First-principles data

[r2SCAN+rVV10] C5H6AgN3O3 [P1]: hole mass (at 3° from a) = 2.8 m_e, hole mass (at 6° from b) = 25 m_e
[DFT-r2SCAN] RbSc3F10 [No. 51]: hole mass (along c) = 1.8 m_e, hole mass (along b) = 29 m_e
[r2SCAN+U] Sr6Co4O13 [No. 12]: hole mass (at 15° from [101]) = 2.9 m_e, hole mass (along b) = 4.3 m_e, hole mass (at 31° from c) = 9.4 m_e
[r2SCAN+rVV10] Ba3Sb2 [P-3m1]: hole mass (in the ab plane) = 0.91 m_e, hole mass (along c) = 0.17 m_e